Calculated properties

When ZrSnO<sub>4</sub> in C2 is calculated with DFT (PBEsol), the conduction-band effective mass is 0.78 m_e.
When pyrochlore yttrium pyrogermanate (uniaxial strain ε = -1.2% along [111]) is calculated with DFT (PBE), the conduction-band effective mass is 0.32 m_e.
When ScGa<sub>3</sub>O<sub>6</sub> in Cm is calculated with DFT (r2SCAN), the conduction-band effective mass is 0.31 m_e.
When ScAl<sub>5</sub>N<sub>6</sub> in R32 is calculated with DFT (PBE) (remark: doubtful), the conduction-band effective mass is 0.71 m_e.
When beta-quartz silica (-4.5% strain along the [1-100] axis, no transverse cell relaxation) is calculated with DFT (PBE), the conduction-band effective mass is 0.65 m_e. Experiment gives SiO2 (amorphous) an electron mass of 0.5 m_e (film, tunnelling effective mass, thermally grown thin oxide, Fowler-Nordheim tunnelling).
We ran PBEsol+D3(BJ) on Ga<sub>5</sub>AlN<sub>6</sub> in P3m1 (-1.5% equibiaxial strain in (0001)) and found that its conduction-band effective mass is 0.20 m_e.
When a 2D sheet of HfZrSeS<sub>3</sub>O<sub>2</sub> (biaxially strained in plane by +1%) is calculated with DFT (PBEsol), the conduction-band effective mass is 0.83 m_e.
When Ge<sub>4</sub>SSe<sub>2</sub>Te in Pm is calculated with DFT (r2SCAN), the conduction-band effective mass is 0.24 m_e.
When alpha-Si3N4 in P31c is calculated with PW91, the conduction-band effective mass is 0.68 m_e. In experiments on Si3N4 (amorphous), the electron mass is 0.5 m_e (film, approximate value).
We ran DFT (r2SCAN) on ScAlN<sub>2</sub> in P-4m2 and found that its conduction-band effective mass is 0.62 m_e.
When AlInGa4P4As2 in Cm, monoclinic (+1% biaxial strain in the (100) plane) is calculated with DFT (PBEsol), the conduction-band effective mass is 0.08 m_e.
We ran r2SCAN+D3(BJ) on W<sub>4</sub>S<sub>5</sub>Se<sub>3</sub> in Pm (+2% equibiaxial strain in (001)) and found that its conduction-band effective mass is 0.43 m_e.
When SnGeSeTe in Pmn2<sub>1</sub> is calculated with GLLB-SC, the conduction-band effective mass is 0.24 m_e.
We ran LAK on MgZn<sub>3</sub>Te<sub>4</sub> in Pmm2 and found that its conduction-band effective mass is 0.14 m_e.
When GeSi3O8 in P2/m (+3% biaxial strain in the (001) plane, other dimensions held) is calculated with DFT (PBEsol), the conduction-band effective mass is 0.38 m_e.
When WMoS<sub>2</sub>Se<sub>2</sub> in Pm is calculated with GFN1-xTB (tight binding) (remark: doubtful), the conduction-band effective mass is 0.86 m_e.